Calculated properties

At the PBE level, C5NbTa2Ti2 (C2/m) shows a cell parameter a of 9.886 Å, a b-axis lattice constant of 4.436 Å and a cell length c of 6.992 Å.
At the PBEsol level, C2GeSi (P3m1) (at a (0001) biaxial strain of -1%) shows a cell parameter a of 3.118 Å and a cell length c of 10.36 Å.
According to PBE, Se(S) (site 1 of 4) in Ba2S4Sn (P21/c) (1/16 substitution) has a cell parameter a of 8.620 Å, a b-axis lattice constant of 8.784 Å, a cell length c of 12.11 Å, a mean dopant–nearest-neighbour distance of 2.562 Å and a change in average atomic volume of 0.671 %.
According to r2SCAN, Al2GaIn3N6 (P3m1) has a cell parameter a of 3.334 Å and a cell length c of 16.37 Å.
According to PBE, N3NbTi2 (Immm) has a cell parameter a of 3.036 Å, a b-axis lattice constant of 4.310 Å, a cell length c of 9.165 Å, a mass density of 6.388 g/cm^3, a mean nearest-neighbour distance of 2.129 Å and a shortest interatomic contact of 2.119 Å.
At the r2SCAN level, C(N) (next to 1 Nb and 1 Ta) in N4NbO4Ta3 (Cm) (25% C doping) shows a cell parameter a of 13.23 Å, a b-axis lattice constant of 3.868 Å, a cell length c of 6.774 Å, a mean dopant-site bond length (CN = 2) of 2.004 Å and a change in average atomic volume of 1.911 %.
At the PBEsol level, Zr(Nb) in C2NbSi (P3m1) (1/9 substitution) shows a cell parameter a of 3.211 Å, a cell length c of 5.485 Å, a mean dopant-site bond length (CN = 4) of 2.162 Å and a change in average atomic volume of 0.801 %.
At the PBE level, Se(Bi) (next to 2 Li and 9 Na) in Bi2Li3Na3 (P-6m2) (1/6 substitution) shows a cell parameter a of 5.097 Å, a cell length c of 9.369 Å, a mean dopant-site bond length (CN = 11) of 3.210 Å and a change in average atomic volume of -1.906 %.